DFT results

A 2D sheet of Ga$_{4}$TeS$_{3}$ was studied in PW91, where its mixing energy relative to isostructural GaS and GaTe sheets equals 32.04 meV atom⁻¹.